Task: estimate the PBEsol result for a neutral Nb vacancy in Cu3NbSe2S2 in Cmm2 (32-atom cell).
Answer: M$_{tot}$ per cell 1 μ_B and max. atomic spin moment m$_{s}$ 0.090 μ_B

Task: estimate the PBE result for a neutral Al-site vacancy (VAl) in rhombohedral InAlS$_{3}$ in R3c (30 atoms/cell).
Answer: calculated largest energy gap near the Fermi level 1.373 eV and calculated energy of the lowest unoccupied state relative to the highest occupied state 0.000 eV

Task: estimate the MACE-MPA-0 (machine-learned potential) result for trigonal Ga$_{3}$PAsSb in P3m1.
Answer: volume 24.7 Å³ per atom

Q: What does vdW-DF-C09 give for a sheet of NbWTe4 in Cm (1 layer)?
A: The vacuum work function is 5.09 eV.